tetragonal carbon dioxide in P4₂/mnm, No. 136
functional: DD-RSH-CAM
calculated DD-RSH-CAM minimum direct gap minus fundamental gap: 0.44 eV

NbIr3 in Pm-3m, (110) surface
functional: r2SCAN meta-GGA
workfunction: 4.45 eV

monoclinic In₁₇GaAl₁₈P₃₆ in Pm, No. 6
functional: r2SCANh
magnetic moment: 0.00 μB/atom

(01-12)-oriented rhombohedral silver antimony telluride surface
functional: GGA-PBEsol
surface energy σ: 0.35 J/m²

Ge2SiS6 in C2/c
functional: r2SCAN+rVV10
calculated density: 2.87 g/cm3
energy above the lowest-energy combination of other phases: 48 meV per atom
cohesive energy (E_coh): 3.94 eV atom⁻¹

(10-14)-oriented hexagonal Sr₂ZnSn₃ surface in P6₃/mmc, No. 194
functional: r2SCAN meta-GGA
workfunction: 3.76 eV

tetragonal MnGa₂ in P4/mmm, No. 123
functional: GGA-PBEsol
shear modulus of elasticity: 73 GPa
Young modulus: 181 GPa

La3Ru in Pnma
functional: r2SCAN meta-GGA
shear modulus of elasticity: 13 GPa
Young modulus: 35 GPa

triclinic TiV₂O₄ in P-1, No. 2
functional: r2SCAN+U+rVV10
ΔHf: -2.64 eV atom⁻¹

BeO in P42/mnm
functional: r2SCAN+rVV10
CB to CB+1 separation ΔE at the CBM k-point: 3.75 eV
minimum VB1–VB2 splitting over states near the VBM: 0.03 eV
lowest hole effective mass in any crystal direction: 1.40 m_e
maximum eigenvalue of the hole effective-mass tensor: 2.95 m_e
splitting between the spin-up and spin-down valence band maxima: 0.00 eV
splitting between the top two valence bands at the VBM: 0.21 eV

ScSbO4 in Cmmm
functional: DD-r2SCANH with spin-orbit coupling
DD-r2SCANH minimum direct gap minus fundamental gap: 0.00 eV

Cu2In2Te3S in C2, interstitial C
functional: the study of a defect (r2SCAN+rVV10, against HSE06's band edges)
ΔHf of the defect at EF = E_VBM + Eg/2 in its most favorable growth limit: 4.14 eV
energy to form the interstitial from its elemental reservoir at a mid-gap Fermi level: 4.14 eV

cubic BZO, Mgᵢ
functional: a hydrogen-like model (on r2SCAN's band mass)
remark: a hydrogen-like estimate
EC − ED: 0.00 eV
depth ΔE of the deepest defect level from the closer of Ec and Ev: 0.01 eV

bixbyite indium sesquioxide, Siᵢ
functional: the study of a defect (r2SCAN, against HSE06's band edges)
ΔHf of the defect at EF = E_VBM + Eg/2 in its most favorable growth limit: -1.14 eV
energy to form the interstitial from its elemental reservoir at a mid-gap Fermi level: -4.19 eV

cubic Y₃ZrO in Pm-3m, No. 221
functional: r2SCAN+rVV10
shear modulus of elasticity: 41 GPa
Young modulus: 104 GPa

hexagonal ordered GaTe₀.₅S₀.₅ in P-6m2, No. 187
functional: HSE06 hybrid DFT
calculated minimum direct band gap: 0.67 eV
calculated band gap with SOC: 0.33 eV